Computed values

SrIr2B2 (space group Fddd) | r²SCAN | energy of formation -0.73 eV/atom
Zr2TaSi2 (space group P4/mbm) | r²SCAN+SOC (remark: doubtful: it includes the strain energy of another functional's geometry) | energy of formation -0.88 eV/atom
MgZn2S3 (space group P6_3mc) | PET-OMat-S+D3(BJ) (machine-learned potential) | energy of formation -1.07 eV/atom
CsRbLi4F6 (space group Cmmm) | r²SCAN | energy of formation -3.03 eV/atom
Cd5HgSe6 (space group P3m1) | r²SCAN+D4 (remark: doubtful: it includes the strain energy of another functional's geometry) | energy of formation -0.65 eV/atom
In3Ga2P3As2 (space group R3m) | PBEsol+D3(BJ) (remark: doubtful: it includes the strain energy of another functional's geometry) | energy of formation -0.17 eV/atom
TaTiWMo (space group P4mm) | HSE06 | energy of formation 0.00 eV/atom
Al7As5Sb2 (space group R3m) | PBEsol | energy of formation -0.32 eV/atom
Y3Cu2PdIn3 (space group P-62m) | HSE06 | energy of formation -0.66 eV/atom
InCu4Sn (space group F-43m) | PET-OMat-S (machine-learned potential) | energy of formation 0.01 eV/atom
AuCd4 (space group I4/mmm) | HSE06 (remark: doubtful: this method may have relaxed the cell to another structure than the given one) | energy of formation -0.08 eV/atom
Si6GeSn5 (space group P3m1) | PET-MAD-S 1.6 (machine-learned potential) | energy of formation 0.15 eV/atom
δ-AuSn (space group P63/mmc) | OFR2 | energy of formation -0.17 eV/atom; vs experiment: formation enthalpy -30.5 kJ/mol (hexagonal, 298 K)
ordered GaP0.6As0.4 (space group R3m) | LDA | energy of formation -0.38 eV/atom
AgSn3 (space group R-3m) | r²SCAN+D3(BJ)-ATM | energy of formation 0.16 eV/atom
ordered Sr0.5Ca0.5Br2 (space group Cmmm) | r²SCAN | energy of formation -2.46 eV/atom
MgHg2Zn2S5 (space group Imm2) | HSE06 | energy of formation -0.79 eV/atom
Cs3RbNa2P2 (space group P3m1) | SG4 | energy of formation -0.18 eV/atom
Li2BeSi (space group F-43m) | r²SCAN | energy of formation -0.19 eV/atom
Sc2MoAl3 (space group R-3m) | PET-OMAD-S (machine-learned potential) | energy of formation -0.40 eV/atom
IrNiSn4 (space group P4/mmm) | PBEsol | energy of formation -0.27 eV/atom
Ta3Mo (space group P4/nmm) | MACE-MPA-0 (machine-learned potential) | energy of formation -0.11 eV/atom
Ta2Pd (space group I4/mcm) | r²SCAN | energy of formation -0.09 eV/atom
SrTl (space group Pm-3m) | LDA | energy of formation -0.53 eV/atom
Li2ScGaSe4 (space group I-4) | r²SCAN+D3(BJ)-ATM | energy of formation -1.33 eV/atom
RhZn2Al (space group I-4m2) | HSE06 | energy of formation -0.56 eV/atom
NbMo7C4 (space group P3m1) | SG4 | energy of formation -0.22 eV/atom
CuC2NH2I (space group P-1) | BEEF-vdW | energy of formation -0.11 eV/atom
In3P2As (space group P6_3mc) | PET-MAD-S 1.6+D3(BJ) (machine-learned potential) | energy of formation -0.35 eV/atom
In4GaPSb4 (space group R3m) | SevenNet-l3i5 (machine-learned potential) | energy of formation -0.08 eV/atom
CdSn4Se5 (space group I4/m) | PBEsol | energy of formation -0.44 eV/atom
CaTaO3 (space group Imma) | LDA | energy of formation -3.43 eV/atom